formula & space group & functional & remark & mixing energy relative to SrLuF5 and SrLaF5 in the C2/c structure [meV per atom] \\
\hline
Sr2LaLuF10 & C2, No. 5 & AM05 & doubtful: it includes the strain energy of another functional's geometry & 8.824 \\